orthorhombic InAsSe₃ in Cmc2₁, No. 36 / r2SCAN+rVV10 / band gap pressure coefficient -43.9 meV/GPa / calculated ∂Eg/∂(ln V) 1.39 eV / calculated volume deformation potential of the minimum direct band gap 2.26 eV / bulk modulus (K) 31.6 GPa